Compound & System & Method & Remark & Minimum segregation energy over all sites, relative to a substitutional site in bulk NiAl (negative if bound) [eV] \\
\hline
Si-for-Ni substitution at the Σ5 (310)[001] symmetric tilt grain boundary in NiAl of CsCl type & one solute atom per 0.78 nm² & DFT (PBEsol) & not checked against measurements; the solute relaxes over 1 Å off that site & -1.48 \\